First-principles data

rev-vdW-DF2 gives the dissociation of adsorbed WOCl$_{4}$ into adsorbed WCl$_{4}$ and O on W(110) (remark: this method puts whole depositions too far uphill) a ΔE$_{rxn}$ (species adsorbed separately) of -1.08 eV. r2SCAN+rVV10//rev-vdW-DF2 gives the reaction Ru(chd)* → Ru* + chd* on Ru(0001) precovered with 1.9 C6H6 per nm² (1.59 nm² cell, chd: 1,3-cyclohexadiene) (remark: this method puts whole depositions too far uphill) a ΔE$_{rxn}$ (species adsorbed separately) of 0.37 eV. r2SCAN+rVV10//rev-vdW-DF2 gives the reaction hfac* + HCOOH* → Hhfac* + HCOO* on Ir(111) (Hhfac: hexafluoroacetylacetone (enol), hfac: hexafluoroacetylacetonate) (remark: not checked against measurements) a ΔE$_{rxn}$ (species adsorbed separately) of -0.75 eV. optB88-vdW//rev-vdW-DF2 predicts that the surface step Mo(CH$_{2}$CHCH$_{2}$)* + H* → Mo* + CH$_{3}$CHCH$_{2}$* on the Mo(111) surface (remark: this method puts whole depositions too far uphill) has a ΔE$_{rxn}$ (species adsorbed separately) of 0.54 eV. RPBE//rev-vdW-DF2 gives the reaction cyclo[C(CF3)CHC(CF3)OSiO]* → SiOC(CF3)(CHC(CF3)(O))* on Rh(211) (remark: not checked against measurements) a ΔE$_{rxn}$ (species adsorbed separately) of 0.12 eV. HSE06-D3(BJ)//r2SCAN+rVV10 gives the reaction N-H* + N-SiH2Cl* → (N)2SiH2* + HCl (later ligand exchange; following N-H* + SiH2Cl2 → N-SiH2Cl* + HCl; the grafted Si is bonded to one NH of the surface) on beta-Si$_{3}$N$_{4}$ (0001) surface, 6.0 NH$_{2}$/nm² + 6.0 NH/nm² (surface supercell of 1.50 nm²) (remark: not checked against measurements; may be largely strain; other bonds change too) an E$_{rxn}$ to fully separated products of 1.93 eV, an energy of reaction to the adsorbed products (desorption not included) of 0.85 eV and a product desorption energy of 1.08 eV. r2SCAN+rVV10//rev-vdW-DF2 predicts that *Si$_{2}$H$_{6}$ → *SiH$_{3}$SiH$_{2}$ + *H on Mo$_{3}$Si(110) (Si-terminated) (remark: not checked against measurements; an adsorbate has partly split) has a ΔE$_{rxn}$ (species adsorbed separately) of -0.48 eV. r2SCAN+rVV10 gives the reaction C2H5O* + H* → EtOH at a full inhibitor layer of ethanol (bound by EtOH + OH* → C2H5O* + H2O; 3.4 per nm²) on amorphous SiO$_{2}$ with 4.1 OH per 100 Å² of surface (supercell area of 1.45 nm²) (remark: this method missed its lab check on layers' densities and losses; one patch of a glass that a learned potential made; the slab has a lower form) an E$_{rxn}$, separated final state of 2.22 eV. optB88-vdW//rev-vdW-DF2 predicts that the Langmuir–Hinshelwood step cyclo[CCHCH$_{2}$CHCHCHCHCH](a) + O(a) → cyclo[CCCH$_{2}$CHCHCHCHCH](a) + OH(a) over Cu(111) (remark: not checked against measurements) has a ΔE$_{rxn}$ (species adsorbed separately) of -0.27 eV. rev-vdW-DF2 on r2SCAN+rVV10 geometries gives the reaction Si-O + H2O → Si-OH + H-O of one molecule with one Si-O bond in MgSiO$_{3}$ (amorphous) (one representative 1.61 Å bond forming angles of 82°, 99° and 113° at O, with 4 O ligands on the attacked Si and 1 Si and 3 Mg on the leaving O) (remark: the same calculation in r2SCAN+rVV10 missed its lab check on reaction energies; a learned potential made the glass; other bonds change too; the search is unsure in glasses with a metal; the attacked bond doesn't fully break) a Δ$_{r}$E relative to the infinitely separated molecule and glass, negative if exoergic of 1.05 eV. r2SCAN+rVV10 predicts that the reaction O-H* + HfCl4 → O-HfCl3* + HCl at a full inhibitor layer of (dimethylamino)trimethylsilane (bound by SiMe3(NMe2) + H* → SiC3H9* + C2H7N; 2.5 per nm²), less one molecule per cell, on amorphous HfO$_{2}$ with 6.7 OH per 100 Å² of surface (supercell area of 1.19 nm²) (remark: not checked against measurements; one patch of a glass that a learned potential made; other bonds change too) has a ΔE, separated reactants → separated products of -0.70 eV. optB88-vdW//r2SCAN+rVV10 gives the reaction Ru(acac)2(CO)2 → C12H13O6Ru* + H* (by C-H scission; Ru(acac)2(CO)2 = bis(acetylacetonato)dicarbonylruthenium) on clean (001) surface of C54-type TiSi$_{2}$ (supercell area of 1.57 nm²) (remark: not checked against measurements; the slab has a lower form) an adsorbed-product state energy with respect to the isolated reactants of -2.70 eV. optB88-vdW//rev-vdW-DF2 predicts that SiClCH3(ads) → SiCH3(ads) + Cl(ads) on Si-terminated TaSi2(10-12) (remark: not checked against measurements) has a ΔE$_{rxn}$ (species adsorbed separately) of -0.56 eV. optB88-vdW//r2SCAN+rVV10 gives the reaction Ru(cymene)(chd) → Ru(cymene)* + chd (Ru(cymene)(chd) = (1,3-cyclohexadiene)(p-cymene)ruthenium) on H-passivated Si(100)-2×1 with each dimer atom bonded to one H (supercell area of 1.18 nm²) (remark: not checked against measurements) a ΔE, separated reactants → separated products of -0.01 eV. ωB97M-V//r2SCAN+rVV10 predicts that the reaction Cl* + H* → HCl(g) (recombinative desorption; both atoms leave one Ge atom) with both atoms from the first of two neighbouring top atoms that aren't dimerised (GeH-Cl and SnH-H) on otherwise H-terminated Ge(001)-(2×1) (surface supercell of 2.56 nm²) (remark: not checked against measurements) has an E$_{rxn}$ to fully separated products of 1.40 eV, an energy of reaction to the adsorbed products (desorption not included) of 1.25 eV and a product desorption energy of 0.15 eV. RPBE//rev-vdW-DF2 gives dissociation of adsorbed HCHO into CH$_{2}$* and O* on Al-terminated θ-CuAl$_{2}$(001) (remark: not checked against measurements) a ΔE$_{rxn}$ (species adsorbed separately) of -1.65 eV.